Crystal  Space group  Case  Theory  Remark  Result
AgY₂AsTe₂  I4̄m2  in the unit cell of AgIn₂AsTe₂  PBEsol  -  lowest optical phonon frequency at Γ (imaginary shown as negative) -33.66 1/cm
MgCd₇SSe₇  P3m1  -  PET-OMAD-S+D3(BJ) (machine-learned potential)  -  lowest optical phonon frequency at Γ (imaginary shown as negative) 15.04 1/cm
Ca₂AuO₂Br  R3̄m  ε_biax = -4.5% in the (0001) plane, all other strains zero  r2SCAN  -  lowest optical phonon frequency at Γ (imaginary shown as negative) 80.12 1/cm; average electronic part of the relative permittivity 4.319; long-wavelength index of refraction (isotropic average) 2.078; birefringence (n_e − n_o) -0.092
ScCu₂Ga₄  R3̄m  -  SevenNet-0 (machine-learned potential)  doubtful: it relaxed to a cell whose proportions differ from the given one's by over 8%  lowest optical phonon frequency at Γ (imaginary shown as negative) 61.35 1/cm
B₅PAs₃Sb  R3m  -  r2SCAN  -  lowest optical phonon frequency at Γ (imaginary shown as negative) 86.52 1/cm; lattice thermal conductivity (κ_xx + κ_yy + κ_zz)/3 at 300 K 228.4 W/(m K); κ_L (⊥ c, 300 K) 299.5 W/(m K); isotropic average of the lattice thermal conductivity tensor at 300 K in the absence of isotopic disorder 256.8 W/(m K)
HgSc2Se2Te2  C2  -  PBEsol  -  lowest optical phonon frequency at Γ (imaginary shown as negative) 22.55 1/cm
PtPdTe3S  P3m1  -  rVV10  -  lowest optical phonon frequency at Γ (imaginary shown as negative) 37.39 1/cm
CrSi₂  Fddd  biaxially strained by +3% in the (001) plane  r2SCAN  -  lowest optical phonon frequency at Γ (imaginary shown as negative) 175.4 1/cm
TiAg  Pmma  +2.4% biaxial strain in the (010) plane  r2SCAN  -  lowest optical phonon frequency at Γ (imaginary shown as negative) 79.90 1/cm
Hf₂ZrPd₃Zn₆  Imm2  -  PET-MAD-S 1.6 (machine-learned potential)  -  lowest optical phonon frequency at Γ (imaginary shown as negative) 15.31 1/cm
Ti₂TaMo₃  Cmmm  under uniaxial strain of -1% in the [100] direction  EAM (force field)  -  lowest optical phonon frequency at Γ (imaginary shown as negative) 95.57 1/cm
KNaZnO₂  C2/c  -  r2SCAN  -  lowest optical phonon frequency at Γ (imaginary shown as negative) 53.54 1/cm
Zn₂Sn₂As₃Sb  C2  biaxially strained by -0.8% in the (001) plane  PBEsol  -  lowest optical phonon frequency at Γ (imaginary shown as negative) 52.29 1/cm
PbCd3Se3Te  Pmm2  +3% biaxial strain in the (010) plane  r2SCAN  -  lowest optical phonon frequency at Γ (imaginary shown as negative) 24.71 1/cm; average electronic part of the relative permittivity 6.844; long-wavelength index of refraction (isotropic average) 2.616
Mg₂HgZnSe₄  P4̄m2  -  r2SCAN  -  lowest optical phonon frequency at Γ (imaginary shown as negative) 25.16 1/cm
L12 TiPt₃  Pm3̄m  uniaxially strained by +2% along [111], zero transverse strain  HSE06  -  lowest optical phonon frequency at Γ (imaginary shown as negative) 87.59 1/cm